Within DFT-PBEsol, HfMoNiSi2 [I-4m2] (on the lattice of HfCoNiSi2) (remark: without LO-TO splitting) is found to have a highest phonon wavenumber at q = 0 (without LO–TO splitting) of 651 cm⁻¹.

Sc2InGaN4 [Cmmm] was studied in DFT-PBEsol (remark: without LO-TO splitting), where its highest phonon wavenumber at q = 0 (without LO–TO splitting) equals 627 cm⁻¹.

Zn2Cd3Se2Te3 [Imm2] (at 2 GPa) was studied in DFT-PBEsol (remark: without LO-TO splitting), where its highest phonon wavenumber at q = 0 (without LO–TO splitting) equals 204 cm⁻¹.

HfZrTi2N4 [Pmmm] was studied in PET-MAD-S 1.6 (machine-learned potential) (remark: without LO-TO splitting), where its highest phonon wavenumber at q = 0 (without LO–TO splitting) equals 587 cm⁻¹.

CdZn₂SeTeS [Cm] was studied in hybrid DFT (HSE06) (remark: without LO-TO splitting), where its highest phonon wavenumber at q = 0 (without LO–TO splitting) equals 295 cm⁻¹.

MnFePtGa [F-43m] was studied in hybrid DFT (HSE06) (remark: doubtful; without LO-TO splitting), where its highest phonon wavenumber at q = 0 (without LO–TO splitting) equals 261 cm⁻¹.

Within hybrid DFT (HSE06), InAlPAs [Pmm2] (-0.75% [001] uniaxial strain) (remark: without LO-TO splitting) is found to have a highest phonon wavenumber at q = 0 (without LO–TO splitting) of 416 cm⁻¹.

MnRuAuAl [F-43m] was studied in AM05 (remark: without LO-TO splitting), where its highest phonon wavenumber at q = 0 (without LO–TO splitting) equals 284 cm⁻¹.